formula; method; remark; first-neighbour Au distance at the step foot [Å]; AIM atomic charge at the step's foot [e]; absolute value of the Hirshfeld magnetic moment at the step's foot [Bohr magnetons]
single Ti adatom at a close-packed step of Au(100); r²SCAN+rVV10; the adatom is metastable, as it's lower once it enters or rearranges the surface; 2.64; 1.37; 1.53